Computed values

Compound	Space group	Case	Functional	Remark	Result
Zn-substituted polar orthorhombic ZrO$_2$ with Zn on 3.12% of cation sites and 1.56% of the O sites vacant to compensate it	-	lattice-matched to the polar phase's (001) plane under +2% biaxial strain, own minimum-energy orientation, cation disorder from a single Zr$_{31}$ZnO$_{63}$ SQS	DFT-PBEsol	not checked against measurements	shortest edge of the pseudocubic cell 4.990 Å; middle edge of the pseudocubic cell 5.150 Å; longest edge of the pseudocubic cell 5.356 Å
gas-phase reaction InH2(SiH3) → InH + SiH4	-	-	ωB97M-V//PBE0-D3(BJ)	not checked against measurements	Gibbs energy of reaction at 298 K and 1 bar -2 kJ/mol; Gibbs energy of reaction at 500 K and 1 bar -21 kJ/mol; Gibbs energy of reaction at 700 K and 1 bar -40 kJ/mol
clean (111)B surface of GaAs with 2×2 reconstruction	-	reaction PH2C(CH3)3(g) → PHC(CH3)3* + H* (dissociative adsorption) at two atoms of one trimer (bare As and bare As), surface supercell of 1.66 nm²	rev-vdW-DF2//r²SCAN+rVV10	not checked against measurements	adsorption energy before reaction (negative if bound) -0.41 eV; reaction energy (from the separated reactants to the product) 0.05 eV
gaseous NCl3	-	name: nitrogen trichloride	G0W0@ωB97X-D3(BJ)//ωB97X-D3(BJ)	not checked against measurements	binding energy of occupied level 7 (counted from the highest, with levels of like energy grouped) 22.3 eV; binding energy of occupied level 8 (counted from the highest, with levels of like energy grouped) 26.5 eV; binding energy of occupied level 9 (counted from the highest, with levels of like energy grouped) 31.4 eV
fully OH-capped 4H-SiC(0001) surface, one OH per topmost Si	-	ordered monolayer of the aminosilane C10H17NSi (O-H* + R-SiMe2(NMe2) → O-SiMe2R* + HNMe2, R = phenyl), grafting density 2.44 molecules/nm², 1 per simulation cell	optB88-vdW on rev-vdW-DF2 geometries	this kind of calculation missed its lab check; on the hexagonally stacked one of this polytype's two terraces; such changes were mostly too negative; the uncoated slab has two close forms, which differ in work function	change in work function on coating (the step in the vacuum level, with no band bending) -0.18 eV
Si(100)-(2×1) slab with one NH$_2$ at the same end of every dimer in a row and one H at the opposite end	-	Si atom (bonded to 4 Cl, and to N of the surface) of intact adsorbed SiCl4, surface coverage 0.85 nm⁻²	r²SCAN ΔSCF on r²SCAN+rVV10 geometries	its lab check passed, but had no case like this; less sure, as electrons probably drifted into a level that the hole pulls down	core-level Si 2p3/2 binding energy (from the vacuum level of the adsorbate-free surface, calibrated to one measured line) 107.55 eV; core-level Si 2p3/2 binding-energy shift (relative to the substrate's own line) 4.30 eV; final-state (screening) part of the Si 2p3/2 shift (relative to the substrate's own line) 1.24 eV
H abstraction from CH$_3$OH* forming CH$_3$O* and H* on Rh(111) functionalized with 1.9 acac per nm²	-	1.57 nm² cell, acac: acetylacetonate	r²SCAN+rVV10//rev-vdW-DF2	the same calculation in rev-vdW-DF2 missed its lab check on clean surfaces' barriers; the barrier may be too high, as the path starts above the reactants' lowest state; the slab's lower magnetic state isn't used	activation barrier from the adsorbed reactant 1.15 eV; reverse activation barrier from the separately adsorbed products 1.01 eV
amorphous In-Ga oxide (In:Ga = 1:2)	-	In atom (bonded to 6 O; 3.36 Å from the defect) at interstitial H (charge +1; as a hydroxyl; nearest metals Ga at 2.4 Å, Ga at 2.4 Å, Ga at 3.0 Å, Ga at 3.1 Å and In at 3.4 Å)	LAK on r²SCAN geometries	such values missed their lab check, which had only other elements; a learned potential made the glass	quadrupole coupling C_Q of ¹¹⁵In 192 MHz
wurtzite AlN	P63mc	Ti on Al's site, charge 0, spin 1/2, about Cs symmetry, nucleus: Al with 4 N at 1.88 to 1.90 Å, 3.03 Å from the atom with the most spin, mean of 2 alike	PBEsol on HSE06 geometries	-	quadrupole coupling eQVzz/h of ²⁷Al -1.84 MHz; net spin on the atom (in its Voronoi cell) 0.007 electrons
bare (111)-oriented nickel surface	-	ordered monolayer of the carboxylic acid C12H24O2 (R-COOH → RCOO* + ½ H2, R = undecyl), grafting density 3.85 molecules/nm², 1 per simulation cell	BEEF-vdW on rev-vdW-DF2 geometries	this kind of calculation missed its lab check; such changes were mostly too negative	change in work function on coating -1.08 eV
the gas-phase dissociative ionization e⁻ + Te(NH2)(NHtBu) → Te(NH2) + NHtBu⁺ (rearranged) + 2 e⁻	-	-	ωB97M-V//ωB97X-D3(BJ)	not checked against measurements	thermochemical threshold energy at 0 K 7.03 eV
indium(III) arsenide	F-43m, no. 216	(111)[11-2] shear superimposed on a constant hydrostatic tensile stress of 2 GPa, other stress components relaxed, stress and strain relative to the hydrostatic state	RPBE	-	true shear stress (at 1.4% shear strain) 0.26 GPa; true shear stress (at 3.5% shear strain) 0.65 GPa; true shear stress (at 7% shear strain) 1.22 GPa; true shear stress (at 10.5% shear strain) 1.74 GPa; true shear stress (at 14% shear strain) 2.18 GPa; true shear stress (at 17.5% shear strain) 2.55 GPa
wurtzite GaN	P63mc	B on Ga's site next to interstitial Be, charge +1, spin 1/2, about Cs symmetry, nucleus: B with 3 N at 1.51 to 1.65 Å and 1 Be at 1.89 Å, part of the defect and with the most spin	PBEsol on HSE06 geometries	this charge is never the stable one	isotropic ¹¹B hyperfine coupling a 201 MHz; axial ¹¹B hyperfine coupling b (A∥ = a + 2b) 27.8 MHz; quadrupole coupling eQVzz/h of ¹¹B 0.90 MHz; net spin on the atom (in its Voronoi cell) 0.419 electrons
the gas-phase protolysis SiHCl3 + HBr → SiHBrCl2 + HCl	-	-	r²SCAN-D4//ωB97X-D3(BJ)	the same calculation in ωB97M-V missed its lab check on activation energies	activation enthalpy at 298 K (from separated reactants, singlet path) 137.3 kJ/mol
osmium	P6$_3$/mmc, no. 194	vacancy-mediated antimony diffusion, substituting for Os, as a complex with a vacant Os site	DFT (r2SCAN)	-	Bader charge of Sb (at the transition state) 0.60 e; magnetic moment of Sb (at the transition state) 0 μB; relaxation volume (at the transition state) 4.4 Å³; shortest Sb-Os distance (at the transition state) 2.62 Å
•C≡Si3 center with Cl added close to the interface of Al$_2$O$_3$ with (0001)-oriented 4H-SiC	-	1.1 Å from the Al$_2$O$_3$/4H-SiC(000-1) C-face interface (interface 2), on the 4H-SiC side	hybrid DFT (HSE06)	one site in one model; the passivant doesn't stay bonded at the defect; the defect moves or rebonds away from this site; its depth differs with its charge; this method missed its lab check	isotropic C-13 hyperfine coupling of the atom with the most spin (charge state -1) 92.9 MHz
adsorbed Al(CH$_3$)$_2$Cl on Al$_3$Sc(111) (mixed Al/Sc termination, Al precoverage 16.4 nm⁻²)	-	A = 1.16 nm²	optB88-vdW//rev-vdW-DF2	the same calculation in rev-vdW-DF2 missed its lab check on clean surfaces; the surface itself rearranges; an adsorbed state may be short-lived	adsorption energy (negative if bound) -1.53 eV
α-quartz silicon dioxide	-	Cu$_{i}$–Zr$_{Si}$ pair, ground-state configuration in each charge state	DD-r²SCAN	not checked against measurements	transition level above valence band (+2/+1) 3.68 eV; pressure coefficient of the transition level's height above the valence band (+2/+1) 88 meV/GPa; pressure coefficient of the transition level's depth below the conduction band (+2/+1) 41 meV/GPa
amorphous In-Ga oxide (In:Ga = 1:5)	-	O atom (neighbours Ga at 1.83 Å (which has 4 O), Ga at 1.89 Å (4 O), In at 2.18 Å (4 O); 3.29 Å from the defect) at interstitial H (charge -1; as H on metal; nearest metals In at 1.8 Å, Ga at 2.5 Å, Ga at 2.7 Å, Ga at 2.9 Å and Ga at 3.0 Å)	r²SCAN ΔSCF	not checked against measurements; a learned potential made the glass; usually not the lowest form at this charge; without the cell's charged background, about 0.2 eV higher per unit of positive charge	core-level O 1s binding-energy shift (relative to its element's mean in the defect-free film) -0.21 eV
bare (111)-oriented silver surface	-	ordered monolayer of the carboxylic acid C8H8O2 (R-COOH → RCOO* + ½ H2, R = benzyl)	BEEF-vdW on rev-vdW-DF2 geometries	this kind of calculation missed its lab check	packing density with the lowest energy per molecule (out of 3.47, 3.97 and 4.63) 3.47 molecules/nm²
Ni3Si	Pm-3m	Mg migration by the vacancy mechanism, on Ni's site, paired with a vacancy of Ni	DFT (r2SCAN)	not checked against measurements	solute-vacancy binding energy (positive if they attract) 0.26 eV
reaction SiH2I2* → SiH2I* + I* on Si-terminated PtSi(011) (axes b < a < c) precovered with 3.8 CH3 per nm²	-	A = 1.58 nm²	rev-vdW-DF2	this method missed its lab check on clean surfaces' barriers; it binds differently on the clean surface	energy of the transition state less that on the clean surface, both relative to the gas 0.02 eV
reaction Zr(MeCp)2(CH3)* → Zr(MeCp)(CH3)* + (MeCp)* on Si-terminated ZrSi2(021) (axes c < a < b)	-	-	RPBE//rev-vdW-DF2	DFT didn't follow the whole path; further bonds break past the saddle	activation barrier from the adsorbed reactant 0.79 eV
tantalum disilicide	P6$_2$22, no. 180	S$_{i}$ center, lowest-energy site, S referenced to H$_2$S with H$_2$ as by-product	PBEsol on rescaled r²SCAN geometries	not checked against measurements	solution energy (without zero-point energy) 5.07 eV; solution energy (with zero-point energy from r2SCAN) 5.00 eV